Q: What does r²SCAN+rVV10 give for amorphous 89.1SiO$_2$–3.6B$_2$O$_3$–7.3ZnO (mol%) (remark: a learned potential made the glass)?
A: The density is 2.401 g/cc, the Young's modulus of elasticity is 62.8 GPa, the average cation coordination is 3.89, the bond length averaged over all bonds is 1.629 Å and the formation energy is -2.86 eV per atom.

Q: What does r²SCAN+rVV10 give for amorphous 46SnO$_2$–35ZnO–19WO$_3$ (mol%) (remark: a learned potential made the glass)?
A: The density is 6.449 g/cc, the Young's modulus of elasticity is 93.9 GPa, the average cation coordination is 5.30, the bond length averaged over all bonds is 2.006 Å and the formation energy is -1.83 eV per atom.

Q: What does r²SCAN+rVV10 give for amorphous Hf67Ti27Nb6 oxide (remark: a learned potential made the glass)?
A: The density is 7.680 g/cc, the Young's modulus of elasticity is 136 GPa, the average cation coordination is 6.18, the bond length averaged over all bonds is 2.056 Å and the formation energy is -3.55 eV per atom.

Task: estimate the r²SCAN+rVV10 result for amorphous Al56Zr17La16Ti11 oxide (remark: a learned potential made the glass).
Answer: density 4.379 g/cc, Young's modulus of elasticity 131 GPa, average cation coordination 5.48, bond length averaged over all bonds 2.046 Å and formation energy -3.42 eV per atom

Q: What does r²SCAN+rVV10 give for amorphous 68.4SnO$_2$–31.6In$_2$O$_3$ (mol%) (remark: a learned potential made the glass)?
A: The density is 6.696 g/cc, the Young's modulus of elasticity is 123 GPa, the average cation coordination is 5.83, the bond length averaged over all bonds is 2.110 Å and the formation energy is -1.78 eV per atom.

Q: What does r²SCAN+rVV10 give for amorphous In45Zn32Ge23 oxide (remark: a learned potential made the glass)?
A: The density is 5.893 g/cc, the Young's modulus of elasticity is 92.8 GPa, the average cation coordination is 4.92, the bond length averaged over all bonds is 2.037 Å and the formation energy is -1.72 eV per atom.

Task: estimate the r²SCAN+rVV10 result for amorphous 54.9SiO$_2$–20.3Al$_2$O$_3$–10.5B$_2$O$_3$–14.4MgO (mol%) (remark: a learned potential made the glass).
Answer: density 2.578 g/cc, Young's modulus of elasticity 84.9 GPa, average cation coordination 4.07, bond length averaged over all bonds 1.709 Å and formation energy -2.96 eV per atom

Q: What does r2SCAN meta-GGA give for amorphous Fe$_{44}$B$_{35}$Co$_{21}$ (remark: a learned potential made the glass)?
A: The density is 7.284 g/cc, the average CN is 11.7, the bond length averaged over all bonds is 2.361 Å and the formation energy is -0.0382 eV per atom.

Task: estimate the r²SCAN+rVV10 result for amorphous 71.1ZrO$_2$–20.5Nb$_2$O$_5$–8.4BaO (mol%) (remark: a learned potential made the glass).
Answer: density 5.132 g/cc, Young's modulus of elasticity 98.4 GPa, average cation coordination 6.34, bond length averaged over all bonds 2.141 Å and formation energy -3.35 eV per atom

Task: estimate the r²SCAN+rVV10 result for amorphous 80Al$_2$O$_3$–20Ta$_2$O$_5$ (mol%) (remark: a learned potential made the glass).
Answer: density 4.612 g/cc, Young's modulus of elasticity 143 GPa, average cation coordination 4.88, bond length averaged over all bonds 1.853 Å and formation energy -3.17 eV per atom

Q: What does r2SCAN meta-GGA give for amorphous Ti$_{70}$B$_{30}$ (remark: a learned potential made the glass)?
A: The density is 4.477 g/cc, the average CN is 11.5, the bond length averaged over all bonds is 2.664 Å and the formation energy is -0.277 eV per atom.

Q: What does r²SCAN+rVV10 give for amorphous Si69Y19Al12 oxynitride with 18% N (remark: a learned potential made the glass)?
A: The density is 3.150 g/cc, the Young's modulus of elasticity is 112 GPa, the average cation coordination is 4.50, the bond length averaged over all bonds is 1.860 Å and the formation energy is -2.78 eV per atom.

Task: estimate the r²SCAN+rVV10 result for amorphous As$_{39}$Se$_{48}$Te$_{13}$ (remark: a learned potential made the glass).
Answer: density 4.661 g/cc, Young's modulus of elasticity 15.8 GPa, average CN 2.40, bond length averaged over all bonds 2.479 Å and formation energy -0.00265 eV per atom

Task: estimate the r²SCAN+rVV10 result for amorphous Hf$_{0.82}$La$_{0.1}$Al$_{0.08}$O$_{1.12}$N$_{0.527}$ (remark: a learned potential made the glass).
Answer: density 8.989 g/cc, Young's modulus of elasticity 145 GPa, average cation coordination 5.96, bond length averaged over all bonds 2.155 Å and formation energy -3.01 eV per atom

Task: estimate the r²SCAN+rVV10 result for amorphous La72Ti19Y9 oxide (remark: a learned potential made the glass).
Answer: density 5.862 g/cc, Young's modulus of elasticity 91.6 GPa, average cation coordination 6.42, bond length averaged over all bonds 2.371 Å and formation energy -3.68 eV per atom

Q: What does r²SCAN+rVV10 give for amorphous Si$_{0.7}$Al$_{0.3}$O$_{0.831}$N$_{0.68}$ (remark: a learned potential made the glass)?
A: The density is 2.870 g/cc, the Young's modulus of elasticity is 164 GPa, the average cation coordination is 4.06, the bond length averaged over all bonds is 1.734 Å and the formation energy is -2.09 eV per atom.

Task: estimate the r²SCAN+rVV10 result for amorphous 71SiO$_2$–21.3Li$_2$O–7.7Y$_2$O$_3$ (mol%) (remark: a learned potential made the glass).
Answer: density 2.762 g/cc, Young's modulus of elasticity 70.4 GPa, average cation coordination 4.15, bond length averaged over all bonds 1.845 Å and formation energy -2.98 eV per atom

Task: estimate the r²SCAN+rVV10 result for amorphous Si$_{28}$Te$_{58}$Se$_{14}$ (remark: a learned potential made the glass).
Answer: density 4.332 g/cc, Young's modulus of elasticity 14.2 GPa, average CN 2.60, bond length averaged over all bonds 2.522 Å and formation energy -0.0541 eV per atom

Task: estimate the r²SCAN+rVV10 result for amorphous Sb8As6Te86 (remark: a learned potential made the glass).
Answer: density 5.739 g/cc, Young's modulus of elasticity 19.3 GPa, average CN 2.37, bond length averaged over all bonds 2.828 Å and formation energy 0.0975 eV per atom

Q: What does r²SCAN+rVV10 give for amorphous 56.2Al$_2$O$_3$–43.8ZrO$_2$ (mol%) (remark: a learned potential made the glass)?
A: The density is 3.942 g/cc, the Young's modulus of elasticity is 151 GPa, the average cation coordination is 5.11, the bond length averaged over all bonds is 1.923 Å and the formation energy is -3.35 eV per atom.

Task: estimate the r2SCAN meta-GGA result for amorphous Co79Hf16Ta5 (remark: a learned potential made the glass).
Answer: density 10.96 g/cc, average CN 12.4, bond length averaged over all bonds 2.627 Å and formation energy -0.0312 eV per atom

Task: estimate the r2SCAN meta-GGA result for amorphous Fe$_{68}$B$_{25}$Hf$_7$ (remark: a learned potential made the glass).
Answer: density 8.193 g/cc, average CN 12.0, bond length averaged over all bonds 2.477 Å and formation energy -0.0535 eV per atom

Q: What does r²SCAN+rVV10 give for amorphous SiO$_{1.172}$N$_{0.552}$ (remark: a learned potential made the glass)?
A: The density is 2.575 g/cc, the Young's modulus of elasticity is 124 GPa, the average cation coordination is 4.00, the bond length averaged over all bonds is 1.670 Å and the formation energy is -2.24 eV per atom.

Task: estimate the r²SCAN+rVV10 result for amorphous 68.1HfO$_2$–23.8MgO–8.1Al$_2$O$_3$ (mol%) (remark: a learned potential made the glass).
Answer: density 7.855 g/cc, Young's modulus of elasticity 150 GPa, average cation coordination 5.91, bond length averaged over all bonds 2.061 Å and formation energy -3.54 eV per atom